Computed values

Q: What does DFT-HSE06 give for intermetallic NaCaCdBi (F-43m)?
A: The calculated direct band gap is 0.288 eV.

Q: What does DFT-r2SCAN give for Cd3STe2 (C2) (at the lattice parameters of Hg3STe2)?
A: The calculated direct band gap is 0.305 eV.

Q: What does DFT-PBEsol give for intermetallic YIr2Ga2 (I4/mmm)?
A: The theoretical density is 11.69 g/cm3, the average nearest-neighbor distance is 2.595 Å, the lattice constant a is 4.191 Å, the c-axis length is 9.916 Å and the mean distance between the yttrium site and the 16 closest atoms is 3.225 Å.

Q: What does DFT-PBEsol give for KClF6 (R-3)?
A: The directionally averaged hole effective mass (harmonic mean) is 3.636 m₀, the Hill-averaged shear modulus GH is 6.20 GPa, the aggregate Young's modulus Y (VRH) is 16.07 GPa, the elastic stiffness c13 is 7.85 GPa and the elastic stiffness c33 is 36.77 GPa.

Q: What does r²SCAN+D3(BJ) give for Sb4Se3 (R-3m) (remark: without LO-TO splitting)?
A: The ω_max(Γ) is 198 cm-1.

Task: estimate the DFT-r2SCAN result for intermetallic BaAu2Sn2 (I4/mmm) (sheared by +4.5% between the [110] and [001] axes) (remark: without LO-TO splitting).
Answer: ω_max(Γ) 137 cm-1

Task: estimate the TASK result for YScGa2O4Se2 (I4mm).
Answer: electron band mass 0.29 m₀

Task: estimate the DFT (LDA) result for GeC (P42/mnm).
Answer: calculated direct band gap 2.231 eV

Task: estimate the DFT-r2SCAN result for intermetallic ScAu4 (I4/m) (+2.4% uniaxial deformation along [110]).
Answer: c-axis length 3.996 Å, theoretical density 15.52 g/cm3, average nearest-neighbor distance 2.877 Å, minimum first-shell distance around Au 2.869 Å, first-shell Au bond distance (max.) 3.082 Å and mean strain normal to the load axis -0.853 %

Q: What does TASK give for Ba2SrCaTe4 (Cmmm)?
A: The calculated energy band gap is 2.9 eV.

Task: estimate the DFT-r2SCAN result for ordered Zr0.25Ti0.75S2 (R-3m).
Answer: maximum phonon frequency at Γ (simulation cell) 373.0 cm-1

Q: What does DFT-HSE06 give for intermetallic RuCuAl (Fmmm) (remark: without LO-TO splitting)?
A: The ω_max(Γ) is 375 cm-1.

Q: What does DFT-r2SCAN give for ordered Hg0.5Zn0.5S0.5Se0.5 (Cm)?
A: The electron band mass is 0.08 m₀.

Task: estimate the DFT-r2SCAN result for Zn2SSe (P3m1) (at 4 GPa).
Answer: lattice constant a 3.834 Å, c-axis length 6.311 Å, theoretical density 4.997 g/cm3, average nearest-neighbor distance 2.325 Å, minimum first-shell distance around S 2.295 Å and first-shell S bond distance (max.) 2.326 Å

Task: estimate the DFT-HSE06 result for CsRb2Br3F6 (C2/m).
Answer: electron band mass 0.95 m₀

Q: What does DFT (LDA) give for intermetallic TiVMoPt (F-43m)?
A: The formation energy per atom is -0.5 eV/atom.